Simulation summary

In₂B₃N₃P₂ (Cm, no. 8) by PET-OMat-S (machine-learned potential) -> lowest optical phonon at the zone centre (negative if imaginary) -381.1 cm⁻¹
In₂GaAlS₆ (R3, no. 146) by MACE-MPA-0 (machine-learned potential) -> lowest optical phonon at the zone centre (negative if imaginary) 56.29 cm⁻¹
PtSiCSn (R3m, no. 160), at 8 GPa by rev-vdW-DF2 -> lowest optical phonon at the zone centre (negative if imaginary) 89.22 cm⁻¹
AgCuIn₂ (Pmmm, no. 47) by DFT (PBEsol) -> lowest optical phonon at the zone centre (negative if imaginary) 63.38 cm⁻¹
Rb₂PbO₂ (P2₁2₁2₁, no. 19) by MACE-MPA-0 (machine-learned potential) -> lowest optical phonon at the zone centre (negative if imaginary) 24.72 cm⁻¹
ScTaO4 (P21/c) by SevenNet-0 (machine-learned potential) -> lowest optical phonon at the zone centre (negative if imaginary) 70.14 cm⁻¹
TaNbV₂O₁₀ (Pm, no. 6) by r2SCAN meta-GGA -> lowest optical phonon at the zone centre (negative if imaginary) 36.88 cm⁻¹, mean electronic relative permittivity 5.063, long-wavelength refractive index (mean over directions) 2.250
InAl₅As₆ (P3m1, no. 156) by DFT (PBEsol) -> lowest optical phonon at the zone centre (negative if imaginary) 34.88 cm⁻¹
cubic Laves phase yttrium dialuminide, on the lattice of LuAl2 by PET-OMAD-S (machine-learned potential) -> lowest optical phonon at the zone centre (negative if imaginary) 156.0 cm⁻¹
AuBr (P42/ncm), -3% uniaxial strain along [100] by vdW-DF-cx -> lowest optical phonon at the zone centre (negative if imaginary) 11.75 cm⁻¹
Ta₃As₅ (Pmmm, no. 47) by PET-OMat-S (machine-learned potential) -> lowest optical phonon at the zone centre (negative if imaginary) -82.68 cm⁻¹
LiInTe2 (P3m1), +2.25% biaxial strain in the (0001) plane, other dimensions held by PET-MAD-S 1.6 (machine-learned potential) -> lowest optical phonon at the zone centre (negative if imaginary) 35.58 cm⁻¹
CoAl₃ (Pm3̄m, no. 221) by DFT (PBEsol) -> lowest optical phonon at the zone centre (negative if imaginary) 150.9 cm⁻¹
ScInN₂ (R3̄m, no. 166), -1% biaxial strain in the (0001) plane by MACE-MPA-0 (machine-learned potential) -> lowest optical phonon at the zone centre (negative if imaginary) 89.77 cm⁻¹
delta-HAlO₂ (Pmn2₁, no. 31) by DFT (PBE) -> lowest optical phonon at the zone centre (negative if imaginary) 272.9 cm⁻¹, mean electronic relative permittivity 3.194, long-wavelength refractive index (mean over directions) 1.787; vs expt.: HAlO2 (phase not stated): refractive index 1.65 (at 589 nm, mean index; made by steam hydration of Al2O3; neither diaspore nor boehmite)
monoclinic hafnium oxide by DFT (PBEsol) -> lowest optical phonon at the zone centre (negative if imaginary) 116.0 cm⁻¹
high quartz (silica), -1.2% biaxial strain in the (0001) plane by DFT (PBE) -> lowest optical phonon at the zone centre (negative if imaginary) -74.33 cm⁻¹, mean electronic relative permittivity 2.358; vs expt.: unstrained SiO2 (amorphous): electronic permittivity 2.25
WN₂ (tungsten dinitride) (P6₃/mmc, no. 194), +2.4% uniaxial strain along [0001], other dimensions held by DFT (PBE) -> lowest optical phonon at the zone centre (negative if imaginary) 120.9 cm⁻¹, mean electronic relative permittivity 14.48, long-wavelength refractive index (mean over directions) 3.805
MgZnSeTe (Pmm2, no. 25), +1% biaxial strain in the (001) plane by DFT (PBEsol) -> lowest optical phonon at the zone centre (negative if imaginary) 55.38 cm⁻¹
Ga₅P₄As (Cm, no. 8) by PET-OMAD-S (machine-learned potential) -> lowest optical phonon at the zone centre (negative if imaginary) 72.59 cm⁻¹
CaMg2Bi2 (P-3m1), -3% uniaxial strain along [11-20] by SevenNet-0 (machine-learned potential) -> lowest optical phonon at the zone centre (negative if imaginary) 50.90 cm⁻¹
GeTiO₃ (Pm3̄m, no. 221) by vdW-DF-cx -> lowest optical phonon at the zone centre (negative if imaginary) -220.2 cm⁻¹
CrTaS4 (P-6m2) by rev-vdW-DF2 -> lowest optical phonon at the zone centre (negative if imaginary) 28.01 cm⁻¹
1T-SnSe2 (P-3m1), -1% uniaxial strain along [1-100] by PBE+D3(BJ) -> lowest optical phonon at the zone centre (negative if imaginary) 122.6 cm⁻¹